Calculated properties

## TiPtSi₂ in Cmcm
SevenNet-0 (machine-learned potential) results
remark: doubtful: it relaxed to a cell whose proportions differ from the given one's by over 8%
bulk modulus K: 127 GPa